Calculated properties

Crystal & Symmetry & Case & Method & Remark & Result \\
\hline
tetragonal Ba$_{2}$O$_{4}$Ta & I4/mmm, No. 139 & uniaxial [001] strain of -1.6% & HSE12s & - & density of states N(E) averaged over approximately E$_{F}$ ± 0.2 eV 0.246 states/eV per atom; energy relative to the unstrained structure 2.405 meV atom⁻¹; tension-positive uniaxial stress -2.768 GPa \\
monoclinic CoNi$_{3}$Sn$_{2}$Y$_{4}$ & Cm, No. 8 & -1.5% biaxial strain parallel to (010) & r2SCAN & - & density of states N(E) averaged over approximately E$_{F}$ ± 0.2 eV 0.672 states/eV per atom; energy relative to the unstrained structure 4.102 meV atom⁻¹; mean in-plane stress σ$_{∥}$ (positive = tensile) -2.198 GPa \\
monoclinic CsCu$_{6}$RbSe$_{4}$ & Cm, No. 8 & - & PBEsol & - & mean atomic volume 20.4 Å³ per atom \\
orthorhombic CdHg$_{2}$MgTe$_{4}$ & Pmm2, No. 25 & - & PBEsol & without LO-TO splitting & ω$_{max}$(Γ) 248 1/cm \\